Computed values

With ωB97M-V//PBE0-D3(BJ), we obtain for the gas-phase reaction Si3H8 → SiH3SiH + SiH4 a heat of reaction, ΔH, at 298 K of 218.8 kJ/mol.
Calculations on the BCl2 + HCl abstraction channel of the gas-phase H + BCl3 reaction with CCSD(T)//ωB97X-D3(BJ) yield a reaction enthalpy ΔHr (298 K) of 61.5 kJ/mol.
Calculations on the gas-phase protolysis Cu(iPr-amd) + HCOOH → Cu(HCOO) + HiPr-amd (HiPr-amd: N,N'-diisopropylacetamidine, iPr-amd: N,N'-diisopropylacetamidinate) with ωB97M-V//ωB97X-D3(BJ) (remark: this method missed its lab check on transition metals' reaction enthalpies) yield a reaction enthalpy ΔHr (298 K) of -30.0 kJ/mol, a ΔG of reaction at 100 °C and 1 bar of -31.9 kJ/mol, a ΔG of reaction at 200 °C and 1 bar of -32.8 kJ/mol, a ΔG of reaction at 300 °C and 1 bar of -33.7 kJ/mol and a ΔG of reaction at 400 °C and 1 bar of -34.7 kJ/mol.
Calculations on the gas-phase ligand-exchange reaction Ti(CH3)Cl3 + Si2H6 → TiHCl3 + CH3SiH2SiH3 with CCSD(T)//ωB97X-D3(BJ) (remark: not checked against measurements) yield a reaction enthalpy ΔHr (298 K) of 23.4 kJ/mol.
With r2SCAN-D4//PBE0-D3(BJ), we obtain for the gas-phase reaction MoH2(EtCp)2 → Mo(EtCp)2 + H2 (remark: not checked against measurements) a heat of reaction, ΔH, at 298 K of 112.8 kJ/mol.
With ωB97M(2)//PBE0-D3(BJ), we obtain for the gas-phase reaction Al(C2H5)F2 → AlHF2 + C2H4 (remark: the same calculation in ωB97M-V missed its lab check) a heat of reaction, ΔH, at 298 K of 125.8 kJ/mol.
Calculations on the gas-phase reaction MoOCl4 → MoCl4 + O with r2SCAN-D4//PBE0-D3(BJ) (remark: not checked against measurements) yield a heat of reaction, ΔH, at 298 K of 487.4 kJ/mol.
Calculations on the gas-phase reaction WOCl4 + SiH3N(CH3)2 → WO(N(CH3)2)Cl3 + SiH3Cl with r2SCAN-D4//ωB97X-D3(BJ) (remark: not checked against measurements) yield a reaction enthalpy ΔHr (298 K) of -64.5 kJ/mol.